DFT results

molybdenum substituting for Sc at the Σ11 (113)[1-10] symmetric tilt grain boundary in L1₂ Al3Sc, solute concentration per unit boundary area: 0.9 nm⁻²; GGA-PBEsol (remark: not checked against measurements); segregation energy at the most favourable site relative to the corresponding bulk Al3Sc site, negative if bound: -0.76 eV